Computed values

Calculations on Si-Si bond cleavage in Si(OH)3-SiH3 (a cluster model of silicon) by HF in aqueous solution (no further explicit waters, etchant at 1 mol/L, an alternative to the lowest path found, dissociative path) with DLPNO-CCSD(T)/CBS//B3LYP-D4 plus ωB97M-V/SMD solvation (remark: this method missed its lab check) yield a Gibbs energy barrier at 25 °C (largest rise from the reactants or any minimum reached first) of 189.7 kJ/mol.

With LC-ωPBE-D3(BJ)/SMD//B3LYP-D4, we obtain for Si-O bond breaking by F⁻ in the water-solvated Si(CH3)3-OH cluster model of a low-dielectric-constant organosilicate (explicit solvation by 3 further H2O, 1 mol dm⁻³ etchant, by an associative mechanism) (remark: this method missed its lab check) a Gibbs energy barrier at 25 °C (largest rise from the reactants or any minimum reached first) of 105.7 kJ/mol and a log10 of the Eyring rate per bond in s⁻¹ (25 °C, 1 mol/L of etchant) of -5.7.

Calculations on a wurtzite Al0.67Sc0.33N(0001) thin-film capacitor with its top and bottom Pt(111) electrodes shorted together (8 cation planes thick, ordered alloy with zigzag chains of the rarer cation, fcc Pt strained to fit the film, abrupt single-domain model, with 1/3 N removed and 1/3 O added for each outermost cation at its top interface, polarized toward the top interface) with r²SCAN+rVV10 (remark: not checked against measurements; includes any change in the interface's reconstruction) yield an energy change from the stoichiometric interface (relative to N2 and O2 at 0 K, uncorrected) of -3.61 eV per N replaced.

Calculations on surface decomposition of Ta(CH3)2* to Ta(CH2)(CH3)* + H* on the Al termination of Al3Ta(110) with rev-vdW-DF2 (remark: this method puts whole depositions too far uphill) yield a reaction energy (each species adsorbed separately) of 0.33 eV.

Calculations on the band of the rock of CH3 bonded to Si (mixed with the antisymmetric Si-C stretch of CH3 bonded to Si; the 3rd highest in wavenumber of 3 such; 2 modes per cell) at the reacting site after the step O-H* + SiMe3(NMe2) → O-SiMe3* + HNMe2 on hydroxylated (-111) face of monoclinic-phase ZrO2 with bridge-bonded OH at an areal density of 4.5 nm⁻² (1.3 nm² supercell) with r²SCAN+rVV10 (remark: not checked against measurements; the product may have lower forms) yield an infrared intensity (per cell, field normal to the surface) of 0.1 km/mol.

Calculations on a nickel substitutional on hafnium in monoclinic hafnium oxide (P2_1/c) (charge -2, spin 1, about C1 symmetry, nucleus: O with 2 Hf at 1.99 to 2.01 Å and 1 Ni at 2.05 Å, 2.05 Å from the atom with the most spin) with PBEsol on HSE06 geometries (remark: the sign means little, as η is near 1) yield a quadrupole coupling eQVzz/h of ¹⁷O of -1.48 MHz.

Calculations on an O atom (of a hydroxyl; neighbours Zn at 2.14 Å (which has 4 O), In at 2.20 Å (6 O), In at 2.40 Å (6 O); H at 1.002 Å; 1.0 Å from the defect) at interstitial H (charge -1; as a hydroxyl; nearest metals In at 2.2 Å, Zn at 2.4 Å, Zn at 2.5 Å, In at 2.5 Å and In at 2.9 Å) in amorphous In-Ga-Zn-O (In:Ga:Zn = 5:1:6) with HSE06 on r²SCAN geometries (remark: such values missed their lab check; a learned potential made the glass; metals trap two of the electrons, and in HSE06 such forms are almost never as stable as charge +1; includes a lasting rearrangement of the glass) yield a quadrupole coupling C_Q of ¹⁷O of -4.05 MHz and a field-gradient asymmetry η of 0.51.

Calculations on an O atom (bonded to 2 Ga and 1 Zn at 1.83 to 1.96 Å) in a-Ga-Zn-O (cation ratio Ga:Zn = 1:1) (sample 1, generated by quenching, no defect introduced) with HSE06 on r²SCAN geometries (remark: such values missed their lab check; a learned potential made the glass) yield a quadrupole coupling C_Q of ¹⁷O of 5.49 MHz.

With r²SCAN ΔSCF on r²SCAN+rVV10 geometries, we obtain for a Cl atom (bonded to O of the surface) of reacted Cl2 (split into Cl (on O) and Cl (on Al)) on bare α-Al2O3(0001) (coverage 0.73 per nm²) (remark: not checked against measurements; other products may be lower; less sure, as electrons probably drifted into a level that the hole pulls down) a core-level Cl 2p3/2 binding-energy shift (relative to Cl bonded to Cl in gaseous Cl2) of -2.62 eV and a final-state (screening) part of the Cl 2p3/2 shift (relative to Cl bonded to Cl in gaseous Cl2) of -2.17 eV.

Calculations on the reaction Rh(acac)(cod)* → Rh(cyclo[CH2CH2CHCHCH2CHCHCH])(acac)* + H* on Rh(111) precovered with 1.3 acac per nm² (1.57 nm² cell, acac: acetylacetonate, cod: 1,5-cyclooctadiene) with rev-vdW-DF2 yield a C-H distance in the transition state (breaking bond) of 1.51 Å, a magnitude of the transition state's imaginary frequency (rigid slab) of 908 cm-1, a net Bader charge on the adsorbate in the transition state of -0.34 e and a zero-point correction to the forward barrier of -0.19 eV.

With ωB97M-V/SMD//B3LYP-D4, we obtain for the aqueous cleavage of the Si-N bond of Si(NHSiH3)2F-NHSiH3 (a cluster model of silicon nitride) by water (helped by NH3) (3 further explicit waters, etchant at 1 mol/L, associative path) (remark: this method missed its lab check) a Gibbs energy of the reactant complex relative to the separated reactants (25 °C) of 30.0 kJ/mol, a Gibbs energy of the first transition state relative to the separated reactants (Si-O forms and H transfer, 25 °C) of 48.9 kJ/mol, a Gibbs energy of the first intermediate relative to the separated reactants (adduct, 25 °C) of 17.6 kJ/mol, a Gibbs energy of the second transition state relative to the separated reactants (H transfer, 25 °C) of 36.5 kJ/mol, a Gibbs energy of the second intermediate relative to the separated reactants (adduct, 25 °C) of 14.7 kJ/mol and a Gibbs energy of the third transition state relative to the separated reactants (Si-N breaks, 25 °C) of 16.3 kJ/mol.

Calculations on the lithium-nitrogen pair (Li_{Zn}–N_{O}) in InGaZnO4 (IGZO) (P2/m) (Ga and Zn ordered in rows, charge -1, spin 1/2, on the O site with 2 Ga and 2 Zn at a mean 2.03 Å, about Cs symmetry, nucleus: N with 2 Ga at 1.90 Å and 1 Zn at 1.96 Å, part of the defect and with the most spin) with r²SCAN on HSE06 geometries (remark: in a test radical the isotropic part was over 25% off the all-electron value) yield an isotropic ¹⁴N hyperfine coupling a of 62.8 MHz and an axial ¹⁴N hyperfine coupling b (A∥ = a + 2b) of 40.6 MHz.

With rev-vdW-DF2, we obtain for cyclo[C(C(C)(CH2))CH(O)CHC(C)CHCH] adsorbed on Ru(0001) (remark: this method missed its lab check) a formation energy (against CH4(g), H2O(g) and H2(g)) of 9.67 eV.

With HSE06-D3(BJ)//r²SCAN+rVV10, we obtain for the reaction N-H* + SiH(NMe2)3 → N-SiH(NMe2)2* + HNMe2 (SiH(NMe2)3 = tris(dimethylamino)silane) on amorphous Si3N4 with 4.3 NH2 and 4.3 NH per nm² (1.16 nm² cell) (remark: r2SCAN+rVV10 missed its lab check on barriers; its edge-sharing tetrahedra may be unusually reactive; one patch of a glass that a learned potential made; the adsorbed and transition states count from slightly different forms of the surface; the slab has a lower form) an activation barrier (from the adsorbed state) of 1.32 eV.

Calculations on an O atom (bonded to 2 In, 1 Ga and 1 Zn at 1.97 to 2.18 Å) in amorphous In-Ga-Zn-O (In:Ga:Zn = 2:1:2) (sample 3, generated by quenching, no defect introduced) with r²SCAN with semicore states (remark: such values missed their lab check; a learned potential made the glass; the sign means little, as η is near 1) yield a quadrupole coupling C_Q of ¹⁷O of 2.06 MHz.

Calculations on gaseous ZrCl2(OEt) (name: dichloro(ethoxo)zirconium) with ωB97M-V without VV10//ωB97X-D3(BJ) (remark: not checked against measurements) yield a mean static electronic polarizability of 15.6 Å³.

Calculations on the isolated neutral Re–Pt diatomic system (unrestricted formalism, lowest electronic state obtained) with scalar-relativistic Hartree-Fock (remark: unlike r2SCAN's) yield a net number of unpaired spins (1.4 Å apart) of 3.

Calculations on the reaction H* + H* → H2(g) (recombinative desorption) at neighbouring atoms of two dimers in one row (Si-H and Si-H) on otherwise clean Si(001)-2×1, calculated in a cell of four dimers (surface cell area 1.18 nm²) with rev-vdW-DF2//r²SCAN+rVV10 (remark: r2SCAN+rVV10 missed its lab check on barriers; a bare dimer is flat rather than buckled in some state; a state with two lone dangling bonds may have a lower, spin-polarized form; an unconfirmed saddle) yield an activation barrier of 2.01 eV and a reverse barrier (from the adsorbed products) of 0.07 eV.

Calculations on single Ga atom on S-deficient freestanding monolayer 1T-PtS2, one S atom removed from the top surface with RPBE on r²SCAN+rVV10 geometries (remark: not checked against measurements; a trap on the path costs more to leave; from below, a trap on the path costs more to leave) yield a barrier to pass through the sheet from where it lands (from above) of 1.70 eV and a barrier to pass through the sheet from where it lands (from below) of 1.50 eV.

With r2SCAN meta-GGA, we obtain for F trapped at a vacancy of Ti in TiSi2 (titanium disilicide) (Cmcm) (F with 1 Si in its coordination shell, host Si pushed out of the lattice sites) a shortest F-Si distance of 1.73 Å, a distance of F from the nearest ideal Ti site (a vacated one) of 0.20 Å and a distance of F from the nearest vacated Si site of 2.4 Å.

With r2SCAN meta-GGA, we obtain for Sc substituting for Al at the coincidence interface of Al3Sc(111) with Ta-terminated WC-type TaN(0001) (one antisite atom per 0.87 nm², matched at 1:4 surface cells, rotated by 0°, TaN strained by -1.6% and -1.6%) (remark: this method missed its lab check; an idealized interface, with no sites tried inside the TaN; the host has moments that may be an artifact; the conductor would break within itself first) a Rice-Wang change in the work of separation per antisite atom (negative if embrittling) (antisite atom on the Al3Sc fracture surface) of -0.82 eV and a change in the work of separation per area (antisite atom on the Al3Sc fracture surface) of -0.15 J/m².

Calculations on an antimony substitutional on boron in zinc-blende boron phosphide (+1 charge state with 1 unpaired e⁻, excluding scattering by free carriers) with r²SCAN + T-matrix and Boltzmann transport (remark: this method missed its lab check on dopants that give free carriers; leaves out scattering by the defect's spin or reorientation; rough, as it's largely extrapolated to long waves) yield a lattice thermal conductivity at 300 K (1e21 defects/cm³) of 34.3 W/(m K).

With r²SCAN+rVV10//rev-vdW-DF2, we obtain for γ-titanium monohydride (P4_2/mmc) (remark: not checked against measurements) a harmonic free energy of formation at 200 °C (from solid Ti and H2 gas at 1 bar) of -0.248 eV/atom, a harmonic free energy of formation at 300 °C (from solid Ti and H2 gas at 1 bar) of -0.211 eV/atom and a harmonic free energy of formation at 400 °C (from solid Ti and H2 gas at 1 bar) of -0.174 eV/atom.

With HSE06 + transition-state theory with a kT/h prefactor, we obtain for a Si₂Ge≡Si• centre near the HfO2/SiO2/Si0.75Ge0.25(001) interface, Si0.75Ge0.25 pseudomorphically strained to Si (0.4 Å into the Si0.75Ge0.25 from interface 1, the upper (001) face of Si0.75Ge0.25 against SiO2, total charge +1, reaction: Si-H → bare Si + H in a nearby bond) (remark: one path at one site in one model; the products have a lower arrangement; this method missed its lab check) a log10 of the zero-point-corrected reverse rate per second (at 125 °C) of 6.6 and a log10 of the zero-point-corrected reverse rate per second (at 400 °C) of 9.4.

With HSE06 on r²SCAN geometries, we obtain for 3C-SiC:Te (F-43m, [Te] = 3.0×10²¹ cm⁻³, 6.25% of C sites) (periodically repeated neutral dopants, lattice constants fixed at the undoped r2SCAN values, no SOC) (remark: not checked against measurements) a shift on doping of the lowest level into which the valence band edge splits of -0.974 eV, a spectral weight of the lowest level into which the valence band edge splits of 20 %, a shift on doping of the second-lowest level into which the valence band edge splits of 0.191 eV and a spectral weight of the second-lowest level into which the valence band edge splits of 76 %.

With r²SCAN on r²SCAN+rVV10 geometries, we obtain for N in place of O at the 180° domain wall on (110) in polar orthorhombic (Pca21) HfO2 (with the tetragonal pattern reversed and the polar layers in register, charge -1, defect at (0.25, 0.75, 0.25) of the non-polar parent's cell, 3-fold O site, one defect per 73 Å² of wall, wall moving with oxygen crossing the cation plane) (remark: not checked against measurements; depends on the cell's width; uncorrected for its images' field, which can attract the wall) a barrier for the wall to step through the defect (easier direction) of 0.243 eV, a barrier for the wall to step through the defect (harder direction) of 0.350 eV, a highest overall climb for the wall to pass the defect (easier direction) of 0.370 eV and a highest overall climb for the wall to pass the defect (harder direction) of 0.372 eV.

Calculations on the gas-phase dissociation SnMe2(SiH3) → SnMe2 + SiH3 with CCSD(T)//ωB97X-D3(BJ) (remark: not checked against measurements) yield a bond dissociation energy at 0 K of 1.60 eV.

Calculations on the reaction AlH(EtCp)* → AlH* + (EtCp)* on Al/Ir-terminated IrAl(110) with RPBE//rev-vdW-DF2 (remark: this method puts whole depositions too far uphill) yield a reaction energy (each species adsorbed separately) of -0.13 eV.

Calculations on SiMe3(OEt) adsorbed on bare α-MoO3(010) (coverage 0.77 per nm², reacted: split into SiC4H11O (on O) and CH3O (with O from the surface, unbound), 1 Si-C bond opened) with HSE06-D3//r²SCAN+rVV10 (remark: not checked against measurements; other products may be lower) yield a reactive adsorption energy from the gas (negative if exothermic) of -1.11 eV.

With HSE06 hybrid DFT, we obtain for Pd2Ca3 (R-3) (r2SCAN lattice parameters and atomic positions) a product ρλ of resistivity and mean free path (constant mean free path, along a) of 31.1 ×10⁻¹⁶ Ω m², a product ρλ of resistivity and mean free path (constant mean free path, along c) of 24.6 ×10⁻¹⁶ Ω m² and a product ρλ of resistivity and mean free path (constant mean free path, from the conductivity's mean over directions) of 28.6 ×10⁻¹⁶ Ω m².

With B3LYP-D4/C-PCM, we obtain for the intermediate in the aqueous cleavage of the Sn-O bond of Sn(OH)3-OIn(OH)2(H2O) (a cluster model of an oxide of In, Ga, Zn or Sn, such as IGZO or ITO) by HF (3 further explicit waters, etchant at 1 mol/L, a path on which the metal first binds the new group; at this point: with the bond whole and a new group other than water on the metal) a Sn-O distance (bond to the leaving group) of 2.121 Å, a Sn-F distance (new bond) of 2.023 Å and an angle between the new bond and the bond to the leaving group of 90 degrees.

Calculations on the gas-phase dissociative ionization e⁻ + AuCl(PF3) → AuCl⁺ + PF3 + 2 e⁻ with r²SCAN-D4//ωB97X-D3(BJ) (remark: not checked against measurements) yield a thermochemical threshold energy at 0 K of 12.92 eV.